Simulation summary

Q: What does HISS give for a Si dangling bond (backed by three Si, a model of the Pb1 centre) with added O near the interface of SiO<sub>2</sub>/Si(001) interface (at a depth of 0.7 Å in the Si from interface 2) (remark: one site in one model; a lower structure may be missing; the passivant also bonds to other atoms; the defect moves or rebonds away from this site; a nearby site is lower; the same calculation in HSE06 missed its lab check)?
A: The transition level above valence band of Si (+1/0) is 0.46 eV.